{"compound": "amorphous InGaZnO4 quenched at 270 K/ps", "system": "O atom (of those within 4 Å) whose 1s level changes most at an O vacancy holding two H (charge 0)", "method": "HSE06 ΔSCF on r²SCAN geometries", "remark": "not checked against measurements; a learned potential made the glass; some sites include a lasting rearrangement of the glass", "mean O 1s core-level binding-energy shift over 8 sites (relative to the O mean in the defect-free film) [eV]": 0.18, "O 1s BE shift vs. the defect-free film's O mean (lowest of 8 sites) [eV]": -0.78, "Eb(O 1s, highest of 8 sites) − Eb(O 1s, defect-free film mean) [eV]": 0.65, "O 1s ΔBE spread (1σ over 8 sites) [eV]": 0.48}
{"compound": "amorphous HfO2/amorphous Al2O3 heterostructure", "system": "O atom (bonded to 3 Hf at 1.97 to 2.17 Å; 2.1 Å from the defect's centre; 2.2 Å into the amorphous HfO2 from the interface) at an O vacancy (charge 0; 4.1 Å into the amorphous HfO2 from the interface) in a stack", "method": "PBEsol ΔSCF on HSE06 geometries", "remark": "atoms' shifts narrowly missed their lab check; one small model of the interface", "O 1s core-level shift with respect to the mean binding energy in the interior of a-HfO2 without the defect [eV]": 0.42, "initial-state part of ΔEB(O 1s) w.r.t. the mean EB of interior sites in amorphous HfO2 with the defect absent [eV]": 0.47, "O 1s final-state shift, referenced to the mean peak position in the interior of the pristine amorphous HfO2 [eV]": -0.05}
{"compound": "Si(001)–Si4O5N2 interface", "system": "O atom (bonded to 2 Si at 1.59 to 1.63 Å with an angle of 154°; 2.6 Å from the defect's centre; 0.4 Å into the amorphous Si4O5N2 from the interface) at interstitial H (charge +1; 1.0 Å into the Si from the interface) in a stack", "method": "r²SCAN ΔSCF on HSE06 geometries", "remark": "atoms' shifts narrowly missed their lab check; one small model of the interface", "O 1s core-level shift with respect to the mean binding energy in the interior of a-Si4O5N2 without the defect [eV]": 0.14}
{"compound": "(101) face of alpha-cristobalite SiO2 carrying 4.9 hydroxyls per square nanometre as single silanols", "system": "O atom (in C4H10AlO4; bonded to O and Al) of the adsorbed product of the step O-AlMe(OiPr)* + O3 → O-Al(OiPr)(OOOMe)* (earlier: AlMe2(OiPr) monomer binds at O-H and loses Me as CH4), surface coverage 0.61 nm⁻²", "method": "r²SCAN ΔSCF on r²SCAN+rVV10 geometries", "remark": "not checked against measurements; the product may have lower forms; less sure, as electrons probably drifted into a level that the hole pulls down", "ΔBE(O 1s) vs. O bonded to O in O3(g) [eV]": -3.28, "O 1s final-state shift with respect to O bound to O in gas-phase O3 [eV]": -1.45}
{"compound": "SiO2 on polar 4H-SiC surfaces", "system": "O atom (bonded to 2 Si at 1.61 Å with an angle of 160°; 3.1 Å from the defect's centre; 4.1 Å into the amorphous SiO2 from the interface at the Si face (0001) of 4H-SiC) at a C dangling bond (backed by three Si, a C adatom over a second-layer C) with added F (charge 0; 1.1 Å into the amorphous SiO2 from the interface at the Si face (0001) of 4H-SiC) in a stack", "method": "HSE06 ΔSCF", "remark": "atoms' shifts narrowly missed their lab check; one small model of the interface", "EB(O 1s, with defect) − EB(O 1s, same atom without defect) [eV]": -0.23}
{"compound": "bare Si(100) in the p(2×2) buckled-dimer reconstruction", "system": "O atom (in C2H5O; bonded to C, and to Si of the surface) of reacted Si(OEt)4 (split into C6H15O3Si (on Si) and C2H5O (on Si)), surface coverage 0.85 nm⁻²", "method": "r²SCAN ΔSCF on r²SCAN+rVV10 geometries", "remark": "not checked against measurements; other products may be lower", "O 1s binding energy minus that of O attached to C and Si in gas-phase Si(OC2H5)4 [eV]": -0.85, "initial-state part of the O 1s shift (relative to O bonded to C and Si in gaseous Si(OEt)4) [eV]": 1.24, "final-state (screening) part of the O 1s shift (relative to O bonded to C and Si in gaseous Si(OEt)4) [eV]": -2.09}
{"compound": "amorphous HfO2 between TiN(001) electrodes", "system": "O atom (bonded to 3 Hf at 2.01 to 2.27 Å; 1.7 Å from the defect's centre; 3.5 Å into the amorphous HfO2 from the electrode's outer plane) at an O vacancy (2.0 Å into the amorphous HfO2 from the electrode's outer plane) in a stack", "method": "LAK ΔSCF on r²SCAN geometries", "remark": "atoms' shifts narrowly missed their lab check; one small model of the interface; the stack has a lower, rebuilt form", "EB(O 1s, with defect) − EB(O 1s, same atom without defect) [eV]": 0.58}
{"compound": "amorphous In-Ga-Zn oxide (In:Ga:Zn = 1:1:2)", "system": "O atom (neighbours Zn at 1.90 Å (which has 4 O), Zn at 2.17 Å (5 O), In at 2.20 Å (4 O), In at 2.34 Å (6 O); 2.48 Å from the defect) at interstitial H (charge -1; as H on metal; nearest metals Zn at 1.8 Å, In at 1.9 Å, Zn at 2.9 Å, Ga at 3.0 Å and Zn at 3.2 Å)", "method": "HSE06 ΔSCF on r²SCAN geometries", "remark": "not checked against measurements; a learned potential made the glass; usually not the lowest form at this charge; without the cell's charged background, about 0.2 eV higher per unit of positive charge", "core-electron binding energy shift ΔCEBE of O 1s from the O mean in the defect-free film [eV]": -0.77}
{"compound": "surface-hydroxylated m-HfO2(-111) (2.3 OH_t and 2.3 OH_br per nm²)", "system": "O atom (in ClMoO2; bonded to Mo, and to Hf of the surface; one of 2 alike) of the adsorbed product of the step O-H* + MoO2Cl2 → O-MoO2Cl* + HCl, surface coverage 0.76 nm⁻²", "method": "HSE06 ΔSCF on r²SCAN+rVV10 geometries", "remark": "not checked against measurements; the product may have lower forms", "O 1s BE shift (reference: O attached to Mo in MoO2Cl2 vapor) [eV]": -2.41}
{"compound": "Si(111)–SiO2 interface", "system": "O atom (bonded to 2 Si at 1.60 to 1.67 Å with an angle of 151°; 4.0 Å from the defect's centre; 0.9 Å into the amorphous SiO2 from the interface) at interstitial H (charge -1; 3.0 Å into the Si from the interface) in a stack", "method": "r²SCAN ΔSCF on HSE06 geometries", "remark": "atoms' shifts narrowly missed their lab check; one small model of the interface", "O 1s core-level shift with respect to the mean binding energy in the interior of a-SiO2 without the defect [eV]": -1.54}
{"compound": "amorphous Al2O3 on ZnO(11-20)", "system": "O atom (bonded to 3 Zn at 1.88 to 1.91 Å; 0.8 Å into the ZnO from the interface) in a stack", "method": "PBEsol ΔSCF on HSE06 geometries", "remark": "atoms' shifts narrowly missed their lab check; one small model of the interface", "O 1s binding energy shift relative to the average inside the ZnO layer [eV]": -0.65, "initial-state ΔBE(O 1s) vs. mean line in the ZnO interior [eV]": -0.75, "O 1s final-state shift vs. the mean BE inside the ZnO layer [eV]": 0.10}
{"compound": "Al2O3 on (0001)-oriented Al0.25Ga0.75N", "system": "O atom (bonded to 2 Al at 1.71 to 1.72 Å with an angle of 141°; 5.7 Å from the defect's centre; 1.5 Å into the amorphous Al2O3 from the interface at the N face (000-1) of Al0.25Ga0.75N) at an O vacancy (charge 0; 2.9 Å into the amorphous Al2O3 from the interface at the N face (000-1) of Al0.25Ga0.75N) in a stack", "method": "r²SCAN ΔSCF on HSE06 geometries", "remark": "atoms' shifts narrowly missed their lab check; one small model of the interface; the glass has partly ordered", "EB(O 1s, with defect) − EB(O 1s, same atom without defect) [eV]": -0.04}
{"compound": "zinc oxide (ZnO)", "system": "Sn_{Zn}-Sn_{Zn} associate, charge +2, atom: O with 2 Zn at 1.99 to 2.01 Å and 2 Sn at 2.15 Å, 2.1 Å from the defect", "method": "HSE06 ΔSCF on r²SCAN geometries", "remark": "such values missed their lab check", "O 1s BE shift vs. pristine crystal [eV]": 0.81}
{"compound": "amorphous ternary oxide containing indium and gallium in a mole ratio of 1 to 2", "system": "O atom (neighbours Ga at 1.91 Å (which has 5 O), Ga at 1.93 Å (4 O), In at 2.21 Å (6 O), In at 2.35 Å (5 O); 2.06 Å from the defect) at an O vacancy (charge +2; the missing O was bonded to 1 In and 2 Ga; nearest metals In at 1.9 Å, Ga at 2.0 Å, Ga at 2.1 Å, In at 3.3 Å and In at 3.4 Å)", "method": "r²SCAN ΔSCF", "remark": "not checked against measurements; a learned potential made the glass; includes a lasting rearrangement of the glass; without the cell's charged background, about 0.2 eV higher per unit of positive charge", "core-electron binding energy shift ΔCEBE of O 1s from the O mean in the defect-free film [eV]": 0.85}
{"compound": "diamond-cubic Ge", "space_group": "Fd-3m", "system": "P on Ge's site next to interstitial O, at the measured lattice, charge +1, atom: O with 1 P at 1.57 Å and 1 Ge at 1.84 Å, part of the defect", "method": "HSE06 ΔSCF on r²SCAN geometries", "remark": "such values missed their lab check; one k-point can split like atoms by about 0.3 eV", "O 1s core-level shift with respect to the oxygen interstitial in the 0 charge state [eV]": 1.66}
{"compound": "amorphous multicomponent oxide with In, Ga and Zn cations in a mole ratio of 1:3:2", "system": "O atom (neighbours Ga at 1.86 Å (which has 3 O), Zn at 2.08 Å (4 O), In at 2.29 Å (6 O), In at 2.47 Å (6 O); 2.44 Å from the defect) at an O vacancy holding one H (charge +1; as H on metal; the missing O was bonded to 1 In and 3 Ga; nearest metals Ga at 1.6 Å, Ga at 2.3 Å, In at 2.4 Å, Ga at 2.5 Å and Ga at 3.1 Å)", "method": "r²SCAN ΔSCF", "remark": "not checked against measurements; a learned potential made the glass; without the cell's charged background, about 0.2 eV higher per unit of positive charge", "core-electron binding energy shift ΔCEBE of O 1s from the O mean in the defect-free film [eV]": -0.10}